{"compound": "Mg2BN2Cl", "space_group": "P63/mmc", "method": "hybrid DFT (HSE06)", "heat of formation [eV per atom]": -1.24}
{"compound": "LaSmTa2O8", "space_group": "P2", "method": "DFT (r2SCAN)", "volumetric mass density [g cm⁻³]": 8.10, "energy above the convex hull of competing phases [meV atom⁻¹]": 7}
{"compound": "Mn2PN3", "space_group": "Cmc2_1", "method": "DFT (r2SCAN)", "volumetric mass density [g cm⁻³]": 4.61, "E_coh per atom [eV per atom]": 4.71}
{"compound": "Al3Ag(2 2 1) surface", "space_group": "Pm-3m", "method": "DFT (r2SCAN)", "electron work function [eV]": 4.04}
{"compound": "ZrSc5N6", "space_group": "C2/m", "method": "DFT (r2SCAN)", "resistivity ρ at 300 K [μΩ cm]": 11.5}
{"compound": "Fe2Mn7S8", "space_group": "R-3m", "method": "DFT (r2SCAN)", "shear modulus [GPa]": 20, "Young modulus [GPa]": 52}
{"compound": "RuMoB4", "space_group": "P-6m2", "method": "DFT (r2SCAN)", "bulk modulus K [GPa]": 302}
{"compound": "Be4SbO7", "space_group": "F-43m", "method": "Meep, on r2SCAN", "ER of the wire-grid polarizer (WGP) at 365 nm [dB]": 0.2, "transmittance of the wire-grid polariser at a wavelength of 365 nm [%]": 95}
{"compound": "ZnGeAsP", "space_group": "Cc", "system": "(31-2) surface", "method": "DFT (r2SCAN)", "surface energy σ [J/m2]": 0.84}
{"compound": "HfRu2Si", "space_group": "Fm-3m", "method": "DFT (r2SCAN)", "mean atomic volume [A^3/atom]": 14.5}
{"compound": "Pb4TeF6", "space_group": "R-3m", "method": "r2SCAN+rVV10", "heat of formation [eV per atom]": -2.15}
{"compound": "ZnCdMgAs2", "space_group": "P3m1", "method": "hybrid DFT (HSE06)", "calculated smallest valence-to-conduction band separation at the same k-point [eV]": 0.88}
{"compound": "Ga2YLuBa4O10", "space_group": "P-1", "method": "DFT (r2SCAN)", "magnetic moment [Bohr magnetons per atom]": 0.00}
{"compound": "V2O4F", "space_group": "C2/m", "method": "r2SCAN+U+rVV10", "volumetric mass density [g cm⁻³]": 3.40, "energy above the convex hull of competing phases [meV atom⁻¹]": 135}
{"compound": "Cs2Se6O12(SeO4)", "space_group": "P3", "method": "DFT (r2SCAN)", "bulk modulus K [GPa]": 12}
{"compound": "CsLuCdSe3", "space_group": "Cmcm", "method": "HSEsol", "calculated smallest valence-to-conduction band separation at the same k-point [eV]": 3.04, "calculated band gap with SOC [eV]": 2.90, "volumetric mass density [g cm⁻³]": 6.03, "energy above the convex hull of competing phases [meV atom⁻¹]": 2}